Calculated properties

Compound  Symmetry  System  Functional  Remark  Result
gaseous RuCl2(CO)4⁺  -  doublet, cation of: tetracarbonyldichlororuthenium  ωB97X-D3(BJ)  -  maximum C–Ru–Cl valence angle 166 °; angle Cl-Ru-Cl 65 °
an isolated pair of neutral Hf and Re atoms  -  lowest electronic state found, head-on collision, by centre-of-mass energy  scalar-relativistic ωB97M-V  not checked against measurements; lacks spin-orbit coupling, which matters here  turning-point distance for a collision energy of 1 eV 1.820 Å; turning-point distance for a collision energy of 3 eV 1.738 Å; turning-point distance for a collision energy of 10 eV 1.586 Å; turning-point distance for a collision energy of 30 eV 1.408 Å; turning-point distance for a collision energy of 100 eV 1.185 Å
bare (0001)-oriented cobalt surface  -  surface Co atom (bonded to 9 Co, and to S of the adsorbate; 0.1 Å above the adsorbate-free surface's top heavy atom; one of 2 alike) beside the adsorbed product of the step EtSH → SEt* + H* (EtSH dissociates at a bond to H), surface concentration Γ = 1.19 nm⁻²  PBEsol ΔSCF on r²SCAN+rVV10 geometries  its lab check passed, but had no case like this; its calibration, in a metal, may not carry over; the product may have lower forms; about the mean of a spin-split line  Co 2p3/2 BE (vs. EF, one-point calibration to experiment) 778.18 eV
amorphous In-Ga-Zn oxide (In:Ga:Zn = 1:3:6)  -  Ga atom (bonded to 4 O; 2.81 Å from the defect) at an O vacancy (charge +2; the missing O was bonded to 1 In, 2 Ga and 1 Zn; nearest metals Zn at 2.3 Å, In at 2.6 Å, Ga at 2.8 Å, Ga at 2.9 Å and Ga at 3.1 Å)  LAK on r²SCAN geometries  such values missed their lab check; a learned potential made the glass  ⁷¹Ga quadrupole coupling C_Q (eQV_zz/h) 24.7 MHz
VN  P6̄m2  aluminum-for-vanadium substitution  PBEsol on r²SCAN geometries  not checked against measurements; a structure wasn't relaxed in its final electronic state  solution energy of Al relative to bulk Al and bulk V 2.50 eV
Ti substituting for Hf in a stack of amorphous HfO₂ sandwiched between Ti₃AlC(001) electrodes  -  2.2 Å from the terminating plane of the electrode at interface 1, local bonding 1 Al + 5 O, density per area 7.2×10¹³ cm⁻²  r²SCAN  one site in one model  defect-induced gain in Bader electrons of the electrode -0.20; Ti–O bond length, the shortest bond of the Ti atom 1.89 Å; Bader effective charge of the Ti atom (negative = electrons gained) 1.73 e
Rh(111) with one in four surface atoms substituted by Ta  -  -  RPBE  the added element's arrangement is assumed  workfunction 4.8 eV
In-Ga-Zn oxide (amorphous, 3:1:1 metal atomic ratio)  -  O atom (bonded to 3 In and 1 Ga; 3.42 Å from the defect) at an O vacancy holding one H (charge +1; as H on metal; the missing O was bonded to 2 In and 1 Ga; nearest metals Ga at 1.6 Å, In at 2.2 Å, In at 2.6 Å, In at 3.2 Å and In at 3.6 Å)  HSE06 on r²SCAN geometries  such values missed their lab check; a learned potential made the glass  ¹⁷O quadrupole coupling C_Q (eQV_zz/h) -1.75 MHz
S solute at the Σ13 (510)/[001] symmetrical tilt grain boundary of bcc Mo  -  area per solute atom of 0.76 nm²  RPBE  only its sign in r2SCAN was checked against measurements  Δ(2γ_int) per solute atom in the Rice-Wang model, solute in the as-cleaved position (negative = embrittling) -1.86 eV
β-Si₃N₄(0001) termination carrying 6.0 NH₂ + 6.0 NH per nm²  -  surface N atom (bonded to 2 H and Si, and to Hf of the adsorbate; donating an H bond to N; level with the adsorbate-free surface's top heavy atom; one of 3 alike) beside the adsorbed product of the step N-H* + HfBr4 → N-HfBr3* + HBr, surface concentration Γ = 0.67 nm⁻²  r²SCAN on r²SCAN+rVV10 geometries  the product may have lower forms  N Bader charge (ground state) -1.66 e; net Bader charge of the core-ionized nitrogen atom, core-hole charge included -1.46 e; max–min spread in initial-state N 1s chemical shifts among like atoms 0.23 eV
aqueous-phase deprotonation step [AuCl(H₂O)] → [AuCl(OH)]⁻ + H⁺  -  -  LC-ωPBE-D3(BJ)/SMD//B3LYP-D4 with no outer waters and a literature proton hydration energy  the same calculation in ωB97M-V/SMD missed its lab check; the method's mean absolute error on like measurements is 4.1 log units  pKa (25 °C) 7.9
low-density amorphous structure of InGaZnO₄ at 5.24 grams per cubic centimetre  -  Ga atom (bonded to 4 O; 3.03 Å from the defect) at interstitial H (charge +1; as a hydroxyl; nearest metals In at 2.6 Å, In at 2.7 Å, Ga at 3.0 Å, Ga at 3.1 Å and Zn at 3.1 Å)  HSE06 on r²SCAN geometries  such values missed their lab check; a learned potential made the glass  ⁷¹Ga quadrupole coupling C_Q (eQV_zz/h) -16.1 MHz
AlN(101̄0) with one OH on each surface Al atom and one H on each surface N atom  -  C atom (in C6H18HfN3; bonded to 3 H and N; one of 6 alike) of the adsorbed product of the step O-H* + Hf(NMe2)4 → O-Hf(NMe2)3* + HNMe2, surface concentration Γ = 1.08 nm⁻²  r²SCAN ΔSCF on r²SCAN+rVV10 geometries  its lab check passed, but had no case like this; the surface is metastable, as it has a lower form; the product may have lower forms  C 1s core-level binding energy (CLBE, from the surface's pre-adsorption vacuum level, aligned to one measured peak) 289.82 eV
Pca2₁ Hf₀.₂₅Zr₀.₇₅O₂ with 6.25% Ce on the cation sites  -  stress-free, one Zr₂₃Hf₇Ce₂O₆₄ SQS, most favourable unconstrained ferroelectric reversal path identified in a cell of 32 f.u.  HSE06 on r²SCAN+rVV10 geometries  not checked against measurements; its saddle is one of uniform reversal  energy barrier for polarization reversal 38.3 meV per formula unit
uncovered Pt(111) surface  -  etch step SF6(g) → 3 F (each on 1 Pt) + SF3 (near the surface, with no covalent bond to it), where the SF3 is held as a cation (SF6 breaking its S-F bond), 1.07 nm² surface cell  RPBE//r²SCAN+rVV10  not checked against measurements; its electronic state is in doubt  E_ads before reaction (negative = bound) 0.20 eV; reaction energy relative to the separated reactants 0.43 eV
gaseous HfCl4  -  name: hafnium tetrachloride  binary-encounter-Bethe (BEB) theory on Hartree-Fock orbitals with an ωB97M-V threshold  not checked against measurements; Hartree-Fock's electronic state may differ from DFT's  electron collisional ionisation rate coefficient in a Maxwellian plasma with kT_e = 2 eV 1.9e-16 m³/s; electron collisional ionisation rate coefficient in a Maxwellian plasma with kT_e = 3 eV 2.2e-15 m³/s; electron collisional ionisation rate coefficient in a Maxwellian plasma with kT_e = 5 eV 1.8e-14 m³/s; electron collisional ionisation rate coefficient in a Maxwellian plasma with kT_e = 10 eV 1e-13 m³/s
gas-phase reaction HfI4 + Si(NH2)(OSiH3)3 → Hf(NHSi(OSiH3)3)I3 + HI  -  second reactant: a molecular model of an amino group on oxide; surface modeled: silicon oxynitride  PBE0-D3(BJ)//ωB97X-D3(BJ)  not checked against measurements; another of the model's groups binds in the highest saddle, which may lie too low  enthalpy barrier at 298 K with respect to the free reactants on the singlet potential energy surface 12.1 kJ mol⁻¹
bare Si(100) in the p(2×2) buckled-dimer reconstruction  -  surface Si atom (bonded to 3 Si, and to O of the adsorbate; 0.4 Å below the adsorbate-free surface's top heavy atom) beside intact adsorbed hexafluoroacetylacetone (enol), surface concentration Γ = 0.85 nm⁻²  r²SCAN on r²SCAN+rVV10 geometries  -  Si Bader charge (ground state) 0.64 e; net Bader charge of the core-ionized silicon atom, core-hole charge included -0.34 e
gas-phase dissociative ionization e⁻ + BEtCl2 → BCl2 + C2H5⁺ + 2 e⁻  -  -  CCSD(T)//ωB97X-D3(BJ)  not checked against measurements  thermochemical threshold at 0 K 12.47 eV
zinc blende Ge₀.₅Si₀.₅  -  zinc-for-germanium substitution, ordered structure, -2 charge state, defect concentration 1×10²⁰ cm⁻³, electron-phonon scattering neglected  HSE06 (partly with r²SCAN force constants) + T-matrix and Boltzmann transport  the same calculation in r2SCAN missed its lab check on dopants that give free carriers; the real, disordered material conducts heat much less well  kL (T = 200 K) 124 W/(m·K); kL (T = 400 K) 67.6 W/(m·K); kL (T = 600 K) 47.8 W/(m·K)
abstraction reaction WO₂Cl₂ + SiH₃ → WO₂Cl + SiH₃Cl in the gas phase  -  -  CCSD(T)//ωB97X-D3(BJ)  the same calculation in ωB97M-V missed its lab check on transition metals' reaction enthalpies; strong spin-orbit coupling is left out  heat of reaction ΔH at 298 K -9.2 kJ mol⁻¹
wurtzite GaN alloyed with Zn and Ti at 8.33% and 8.33% of the cation sites, respectively  -  zero pressure, one Ga₄₀Zn₄Ti₄N₄₈ SQS  r²SCAN  not checked against measurements  squared thickness-mode coupling factor k_t² 1.7 %
In-Ga-Zn oxide (amorphous, 4:2:3 metal atomic ratio)  -  O atom (bonded to 2 In and 2 Zn; 3.63 Å from the defect) at interstitial H (charge -1; as a hydroxyl; nearest metals In at 2.6 Å, In at 2.8 Å, Zn at 2.8 Å, In at 2.9 Å and Zn at 3.0 Å)  r²SCAN  not checked against measurements; a learned potential made the glass; it may ionize in a larger cell; metals trap two of the electrons, and in HSE06 such forms are almost never as stable as charge +1; without the cell's charged background, about 0.2 eV higher per unit of positive charge; with the core hole its sign may differ  O 1s BE shift (initial state only) vs. mean O BE of the defect-free film -0.03 eV; initial-state chemical shift of the O 1s XPS binding energy from the same atom's defect-free value 0.08 eV
isolated chromium atom on a free-standing hexagonal BN monolayer with a divacancy  -  adatom binding site, substrate supercell of 70 atoms  HSE06+rVV10 on r²SCAN+rVV10 geometries  -  HOMO energy relative to the vacuum level on the atom's side -5.00 eV; LUMO energy relative to the vacuum level on the atom's side -2.48 eV